Simulation summary

Q: What does DFT-HSE06 give for Ca$_4$N$_2$ClI (space group P$\bar{6}$m2, No. 187) (under 8 GPa pressure) (remark: without LO-TO splitting)?
A: The highest phonon wavenumber at q = 0 (without LO–TO splitting) is 547 cm-1.

Task: estimate the DFT (LDA) result for CaTiF$_5$ (space group C2/c, No. 15).
Answer: net magnetization 0.14 μB/atom

Task: estimate the DFT-PBEsol result for Zn$_2$AlGa$_3$O$_8$ (space group R$\bar{3}$m, No. 166).
Answer: E$_{form}$ -2.06 eV atom⁻¹

Task: estimate the PET-MAD-S 1.6 (machine-learned potential) result for Si$_3$Ge$_2$Sn (space group I$\bar{4}$m2, No. 119) ([001] axis strained uniaxially by -3.6%).
Answer: cell volume per atom 22.9 Å³ per atom

Q: What does DFT-HSE06 give for Sr2Zn2OSe2F2 (space group I4/mmm) (on the lattice of Ba2Zn2OSe2F2)?
A: The calculated band-gap energy is 3.21 eV.

Q: What does DFT-HSE06 give for HfAlB$_4$ (space group P6/mmm, No. 191) (superlattice period 2 + 2)?
A: The calculated band-gap energy is 0.00 eV.

Q: What does WC give for ZrPd$_2$Au (space group I4/mmm, No. 139) (under 20 GPa pressure)?
A: The density of states N(E) averaged over approximately E$_F$ ± 0.2 eV is 0.303 states/eV per atom and the average v$_F$ is 6.187 10⁵ m/s.

Q: What does DFT (LDA) give for Pb$_4$GeSn$_3$ (space group Cm, No. 8)?
A: The cell volume per atom is 33.6 Å³ per atom.

Q: What does DFT-r2SCAN give for Mn5Al (space group P4/mmm) (remark: doubtful)?
A: The frequency of the lowest Γ-point optical mode (negative values denote imaginary frequencies) is -148.1 cm-1.

Task: estimate the SOGGA11 result for AgIr$_2$Sn$_2$ (space group P$\bar{3}$m1, No. 164).
Answer: ρ$_0$ × λ (∥ c) 20.64 10⁻¹⁶ Ω m²

Task: estimate the PET-OMat-S (machine-learned potential) result for Zn$_2$BC$_2$ (space group I4/mmm, No. 139).
Answer: frequency of the lowest Γ-point optical mode (negative values denote imaginary frequencies) 121.5 cm-1

Q: What does DFT (LDA) give for Sr$_4$SnSe$_5$ (space group R$\bar{3}$m, No. 166) (remark: without LO-TO splitting)?
A: The highest phonon wavenumber at q = 0 (without LO–TO splitting) is 202 cm-1.

Q: What does vdW-DF2 give for RbKPdBr2Cl2 (space group P2/m)?
A: The E$_{form}$ is -1.55 eV atom⁻¹.

Task: estimate the rev-vdW-DF2 result for TaSe2H (space group Cm).
Answer: cell volume per atom 17.1 Å³ per atom

Task: estimate the DFT-r2SCAN result for PtPd$_2$ (space group P$\bar{3}$m1, No. 164).
Answer: cell volume per atom 15.0 Å³ per atom

Task: estimate the B1WC result for sinoite (disilicon dinitride oxide) (biaxial ε$_∥$ = +4.5%, (001) plane).
Answer: calculated E$_g$^dir 5.847 eV

Q: What does DFT-r2SCAN give for Ti$_3$TaN$_2$ (space group Imm2, No. 44)?
A: The direction-averaged Drude plasma frequency is 3.286 eV and the orientation-averaged ρλ product is 15.39 10⁻¹⁶ Ω m².

Task: estimate the PET-OMat-S (machine-learned potential) result for CoGa$_2$Se$_4$ (space group I$\bar{4}$2m, No. 121).
Answer: bulk modulus K 39 GPa

Task: estimate the SCAN result for SrNiCu$_2$ (space group R$\bar{3}$m, No. 166).
Answer: E$_{form}$ -0.05 eV atom⁻¹

Q: What does DFT-HSE06 give for ScIn$_2$AlN$_4$ (space group P2/m, No. 10)?
A: The calculated E$_g$^dir is 2.522 eV.

Task: estimate the DFT (LDA) result for CdZn5S4Se2 (space group P3m1).
Answer: E$_{form}$ -0.80 eV atom⁻¹

Task: estimate the r2SCAN+D3(BJ) result for 1T-VS2 (space group P-3m1) (+2.4% uniaxial strain along [11-20]).
Answer: frequency of the lowest Γ-point optical mode (negative values denote imaginary frequencies) 97.94 cm-1

Task: estimate the DFT-r2SCAN result for Cu2HgSnSe2Te2 (space group C2).
Answer: cell volume per atom 27.4 Å³ per atom

Task: estimate the HISS result for Hg2Cd3S4Se (space group R3m).
Answer: cell volume per atom 25.9 Å³ per atom